DFT results

According to r2SCAN+rVV10, In2SiF6 (space group Fm-3m) has a dn_avg/dP of 24.74 10⁻³ per GPa, a maximum stress-optic coefficient of 53.98 per TPa, a maximum acousto-optical figure of merit n⁶p²/(ρv³) for longitudinal sound waves of 45.45 10⁻¹⁵ s³/kg and a maximum Brillouin figure of merit n⁷p²/(ρv) of 375 10⁻⁹ m² s/kg.